With PBE0-D3(BJ)/SMD//B3LYP-D4 with 12 explicit outer waters, we obtain for the reaction [Cu(C2H3N3)(H2O)2]⁺ ⇌ [Cu(C2H3N3)(OH)] + H2O + H⁺ in aqueous solution (ligand, in any protonation state: 1,2,4-triazole) (remark: the same calculation in ωB97M-V/SMD missed its lab check; the method's mean absolute error on like measurements is 2.2 log units; a structure keeps a stray imaginary mode) a −log Ka at 25 °C of 5.7. With r²SCAN-D4/SMD//B3LYP-D4 with 12 explicit outer waters, we obtain for the aqueous equilibrium [Ti(OH)4(H2O)2] ⇌ [TiO(OH)3]⁻ + 2 H2O + H⁺ (remark: the same calculation in ωB97M-V/SMD missed its lab check; the method's mean absolute error on like measurements is 2.6 log units) a −log Ka at 25 °C of 3.5. With ωB97M-V/SMD//B3LYP-D4 with 12 explicit outer waters, we obtain for the reaction [Ga(C6H6O7)(H2O)4]⁺ ⇌ [Ga(C6H5O7)(H2O)3] + H2O + H⁺ in aqueous solution (ligand, in any protonation state: citrate) (remark: this method missed its lab check; the method's mean absolute error on like measurements is 1.6 log units) a −log Ka at 25 °C of 2.7 and a standard Gibbs free energy change for the reaction at 25 °C of 15.4 kJ/mol. With ωB97M-V/C-PCM//B3LYP-D4 with no outer waters and a literature proton hydration energy, we obtain for the aqueous equilibrium [Ru(NH3)5(H2O)]²⁺ ⇌ [Ru(NH3)5(OH)]⁺ + H⁺ (remark: the same calculation in ωB97M-V/SMD missed its lab check) a −log Ka at 25 °C of 15.4. Calculations on the acid dissociation [Fe(CH3N5)(OH)(H2O)4]²⁺ ⇌ [Fe(CH3N5)(OH)2(H2O)3]⁺ + H⁺ in water (ligand, in any protonation state: 5-aminotetrazolate) with ωB97M-V/SMD//B3LYP-D4 with 12 explicit outer waters (remark: this method missed its lab check; the method's mean absolute error on like measurements is 1.6 log units) yield a −log Ka at 25 °C of 3.9 and a standard Gibbs free energy change for the reaction at 25 °C of 22.2 kJ/mol. Calculations on the ionization of C4H6NO4⁻ to its conjugate base C4H5NO4²⁻ and H⁺ in aqueous solution (ligand, in any protonation state: L-aspartate) with PBE0-D3(BJ)/SMD//B3LYP-D4 with no outer waters and a literature proton hydration energy (remark: the same calculation in ωB97M-V/SMD missed its lab check; the method's mean absolute error on like measurements is 3.8 log units) yield a −log Ka at 25 °C of 14.9. Calculations on the ionization of [ZrF2(OH)2(H2O)2] in water to its conjugate base [ZrF2(OH)3(H2O)]⁻ and H⁺ with PBE0-D3(BJ)/SMD//B3LYP-D4 with 12 explicit outer waters (remark: the same calculation in ωB97M-V/SMD missed its lab check; the method's mean absolute error on like measurements is 2.2 log units) yield a −log Ka at 25 °C of 5.0. Calculations on the aqueous equilibrium [MoO2(H3SiO4)2(H2O)2] ⇌ [MoO2(H3SiO4)2(OH)]⁻ + H2O + H⁺ (ligand, in any protonation state: silicate) with r²SCAN-D4/SMD//B3LYP-D4 with 12 explicit outer waters (remark: the same calculation in ωB97M-V/SMD missed its lab check; the method's mean absolute error on like measurements is 2.6 log units) yield a −log Ka at 25 °C of 4.4. Calculations on the aqueous equilibrium [Ru(H2O)6]²⁺ ⇌ [Ru(OH)(H2O)5]⁺ + H⁺ with r²SCAN-D4/SMD//B3LYP-D4 with 12 explicit outer waters (remark: the same calculation in ωB97M-V/SMD missed its lab check; the method's mean absolute error on like measurements is 2.6 log units; a structure keeps a stray imaginary mode) yield a −log Ka at 25 °C of 5.5. With PBE0-D3(BJ)/SMD//B3LYP-D4 with 12 explicit outer waters, we obtain for the reaction [Zn(C2H3O2)(H2O)5]⁺ ⇌ [Zn(C2H3O2)(OH)(H2O)3] + H2O + H⁺ in aqueous solution (ligand, in any protonation state: acetate) (remark: the same calculation in ωB97M-V/SMD missed its lab check; the method's mean absolute error on like measurements is 2.2 log units) a −log Ka at 25 °C of 5.6. With LC-ωPBE-D3(BJ)/SMD//B3LYP-D4 with no outer waters and a literature proton hydration energy, we obtain for the ionization of [TaO(OH)3(H2O)2] in water to its conjugate base [TaO(OH)4(H2O)]⁻ and H⁺ (remark: the same calculation in ωB97M-V/SMD missed its lab check; the method's mean absolute error on like measurements is 4.1 log units) a −log Ka at 25 °C of 7.0. Calculations on the ionization of H3P2O7⁻ to its conjugate base H2P2O7²⁻ and H⁺ in aqueous solution (ligand, in any protonation state: pyrophosphate) with ωB97M-V/SMD//B3LYP-D4 with 12 explicit outer waters (remark: the method's mean absolute error on like measurements is 1.1 log units; a species often fell apart among outer waters) yield a −log Ka at 25 °C of 2.3 and a standard Gibbs free energy change for the reaction at 25 °C of 13.1 kJ/mol. Calculations on the acid dissociation [MnCl(H2O)5]²⁺ ⇌ [MnCl(OH)(H2O)4]⁺ + H⁺ in water with r²SCAN-D4/SMD//B3LYP-D4 with no outer waters and a literature proton hydration energy (remark: the same calculation in ωB97M-V/SMD missed its lab check; the method's mean absolute error on like measurements is 4.0 log units) yield a −log Ka at 25 °C of -6.9. Calculations on the aqueous equilibrium [NbO(OH)4(H2O)]⁻ ⇌ [NbO2(OH)3]²⁻ + H2O + H⁺ with ωB97M-V/C-PCM//B3LYP-D4 with no outer waters and a literature proton hydration energy (remark: the same calculation in ωB97M-V/SMD missed its lab check) yield a −log Ka at 25 °C of 19.3. With PBE0-D3(BJ)/SMD//B3LYP-D4 with 12 explicit outer waters, we obtain for the ionization of [Co(OH)3(H2O)3] in water to its conjugate base [Co(OH)4(H2O)2]⁻ and H⁺ (remark: the same calculation in ωB97M-V/SMD missed its lab check; the method's mean absolute error on like measurements is 2.2 log units) a −log Ka at 25 °C of 7.1. With r²SCAN-D4/SMD//B3LYP-D4 with no outer waters and a literature proton hydration energy, we obtain for the acid ionization of [In(NH3)(H2O)5]³⁺ in water to H⁺ and the conjugate base [In(NH3)(OH)(H2O)4]²⁺ (remark: the same calculation in ωB97M-V/SMD missed its lab check; the method's mean absolute error on like measurements is 4.0 log units) a −log Ka at 25 °C of 0.2.